DFT results

We ran DFT-r2SCAN on an In atom (bonded to 5 O; to 6 O without the defect; 2.63 Å from the defect) at an O vacancy (charge +2; the missing O was bonded to 4 In; nearest metals In at 2.1 Å, In at 2.4 Å, In at 2.6 Å, In at 3.1 Å and In at 3.1 Å) in amorphous In-Zn oxide (In:Zn = 5:1) (remark: not checked against measurements; a learned potential made the glass; without the cell's charged background, about 0.2 eV higher per unit of positive charge; with the core hole its sign may differ) and found that its initial-state chemical shift of the In 1s binding energy from its mean in the defect-free film is 0.20 eV and its initial-state chemical shift of the In 1s XPS binding energy from the same atom's defect-free value is 0.31 eV.
We ran DFT-r2SCAN on an In atom (bonded to 5 O; to 6 O without the defect; 2.41 Å from the defect) at an O vacancy (charge +2; the missing O was bonded to 4 In; nearest metals In at 2.3 Å, In at 2.4 Å, In at 2.5 Å, In at 2.8 Å and Zn at 3.4 Å) in amorphous indium zinc oxide with an atomic In:Zn ratio of 2:1 (remark: not checked against measurements; a learned potential made the glass; without the cell's charged background, about 0.2 eV higher per unit of positive charge; with the core hole its sign may differ) and found that its initial-state chemical shift of the In 1s binding energy from its mean in the defect-free film is 0.46 eV and its initial-state chemical shift of the In 1s XPS binding energy from the same atom's defect-free value is 0.62 eV.
When an In atom (bonded to 6 O; 3.67 Å from the defect) at interstitial H (charge -1; as H on metal; nearest metals Ga at 1.5 Å, In at 2.5 Å, Ga at 2.6 Å, Ga at 3.1 Å and In at 3.4 Å) in amorphous indium gallium oxide with an atomic In:Ga ratio of 2:1 is calculated with DFT-r2SCAN (remark: not checked against measurements; a learned potential made the glass; usually not the lowest form at this charge; includes a lasting rearrangement of the glass; without the cell's charged background, about 0.2 eV higher per unit of positive charge; with the core hole its sign may differ), the initial-state chemical shift of the In 1s binding energy from its mean in the defect-free film is 0.17 eV and the initial-state chemical shift of the In 1s XPS binding energy from the same atom's defect-free value is 0.11 eV.
When an In atom (with a share of the trapped electrons; neighbours O at 2.16, 2.18, 2.25, 2.44 and 2.52 Å; nearest metal In at 3.24 Å; 2.05 Å from the defect) at an O vacancy (charge 0; the missing O was bonded to 4 In; nearest metals In at 1.8 Å, In at 2.0 Å, In at 2.4 Å, In at 2.6 Å and In at 3.3 Å) in amorphous indium gallium oxide with an atomic In:Ga ratio of 3:1 is calculated with DFT-r2SCAN (remark: not checked against measurements; a learned potential made the glass; it may ionize in a larger cell; with the core hole its sign may differ), the initial-state chemical shift of the In 1s binding energy from its mean in the defect-free film is 0.69 eV and the initial-state chemical shift of the In 1s XPS binding energy from the same atom's defect-free value is 0.23 eV.